With DD-r²SCAN, we obtain for a Sr substitutional on Zr in monoclinic zirconium oxide (P2<sub>1</sub>/c, no. 14) (M<sub>tot</sub> = 0 μ_B at q = 0, M<sub>tot</sub> = 1 μ_B at q = -1, metastable state at q = 0) (remark: one charge is never the lowest (negative U)) a (-/0) thermodynamic transition level above the valence band edge of 1.53 eV and a (-/0) thermodynamic transition level below the conduction band edge of 4.48 eV. With HSE06, we obtain for Rh on Sc's site in cubic Sc2O3 (Ia-3) (on the 8a site with 6 O neighbours at a mean 2.12 Å) (remark: less sure for a partly filled d or f shell; the host's gap may be too narrow) a (2-/-) thermodynamic transition level above the valence band edge of 4.41 eV and a (2-/-) thermodynamic transition level below the conduction band edge of 1.30 eV. Calculations on a complex of a Ga substitutional on Si and an As substitutional on Si in α-quartz silicon dioxide (P3<sub>2</sub>21, no. 154) (most favourable atomic arrangement for each defect charge) with HSEsol (remark: the pair may not be bound; its two charges lie on unlike sites or axes; not checked against measurements) yield a (2-/0) thermodynamic transition level above the valence band edge of 5.48 eV, a pressure coefficient of ε(0/-2) − E<sub>V</sub> of 65 meV/GPa and a pressure coefficient of the energy separation from the (0/-2) level up to the CBM of 39 meV/GPa. With r²SCAN+rVV10 with HSE06 band edges, we obtain for interstitial Ar in In3AlAs4 (P-43m) (an ordered alloy) (remark: the carriers may be the host's own; a charge may not be stable; a lower state may be missing; spin-orbit coupling matters here, and is left out) a (0/2+) thermodynamic transition level above the valence band edge of 0.19 eV and a (0/2+) thermodynamic transition level below the conduction band edge of 0.85 eV. With HSE06, we obtain for a Si substitutional on S in galena (lead sulphide) (remark: spin-orbit coupling matters here, and is left out; this method missed its lab check) a (2-/-) thermodynamic transition level above the valence band edge of 0.12 eV and a (2-/-) thermodynamic transition level below the conduction band edge of 0.69 eV. With HSE06 + a hydrogenic model with r²SCAN's band mass, we obtain for a C substitutional on As in luzonite Ga<sub>0.75</sub>Al<sub>0.25</sub>As (ordered phase of the alloy) (remark: not checked against measurements) a (-/0) thermodynamic transition level above the valence band edge of 0.04 eV and a (-/0) thermodynamic transition level below the conduction band edge of 1.63 eV. With DD-r²SCAN, we obtain for Hg on Mg's site in MgO (Fm-3m) (net spin 0 μB at charge 0 and 1 μB at charge -1) a (-/0) thermodynamic transition level above the valence band edge of 6.88 eV and a (-/0) thermodynamic transition level below the conduction band edge of 1.74 eV. Calculations on a Nb substitutional on As in As<sub>2</sub>Se<sub>3</sub> (arsenic(III) selenide) (C2/m, no. 12) (Wyckoff position 4i, 6-fold coordinated by Se, average bond length 2.68 Å) with r²SCAN+rVV10 with HSE06 band edges (remark: less sure for a partly filled d or f shell; a charge may not be stable; this method missed its lab check) yield a (+/2+) thermodynamic transition level above the valence band edge of 0.64 eV, a (+/2+) thermodynamic transition level below the conduction band edge of 0.42 eV, a (0/+) thermodynamic transition level above the valence band edge of 0.67 eV, a (0/+) thermodynamic transition level below the conduction band edge of 0.39 eV, a (-/0) thermodynamic transition level above the valence band edge of 0.80 eV and a (-/0) thermodynamic transition level below the conduction band edge of 0.26 eV. Calculations on Nb on Hf's site next to a vacancy of O in monoclinic HfO2 (P21/c) (in its lowest form at each charge) with r2SCAN (remark: not checked against measurements) yield a (-/0) thermodynamic transition level above the valence band edge of 3.86 eV, a pressure coefficient of ε(0/-1) − E<sub>V</sub> of 23 meV/GPa and a pressure coefficient of the energy separation from the (0/-1) level up to the CBM of -18 meV/GPa. With r²SCAN+rVV10+SOC, we obtain for Si adsorbed on free-standing monolayer 1T-SnS<sub>2</sub> (remark: depends on the cell's size; at one charge the adatom has sunk in, nearly as a split interstitial; the same atoms are lower as another defect; such values missed their lab check) a (-/0) thermodynamic transition level above the valence band edge of 2.53 eV, a (-/0) thermodynamic transition level below the conduction band edge of -0.57 eV and an ε(0/-1) vs. vacuum of -4.58 eV. With r²SCAN with HSE06 band edges, we obtain for a Ta substitutional on Si in β-trisilicon tetranitride (remark: spin-orbit coupling matters here, and is left out; less sure for a partly filled d or f shell; an unsure finite-size correction; the host's gap may be too narrow; this method missed its lab check) a (3-/-) thermodynamic transition level above the valence band edge of 4.90 eV and a (3-/-) thermodynamic transition level below the conduction band edge of 0.87 eV. With r²SCAN with HSE06 band edges + a hydrogenic model with r²SCAN's band mass, we obtain for a Bi substitutional on Mg in ordered Mg<sub>0.5</sub>Zn<sub>0.5</sub>O (Pmc2<sub>1</sub>, no. 26) (ordered phase of the alloy) (remark: spin-orbit coupling matters here, and is left out; the host's gap may be too narrow) a (0/+) thermodynamic transition level above the valence band edge of 3.78 eV and a (0/+) thermodynamic transition level below the conduction band edge of 0.08 eV.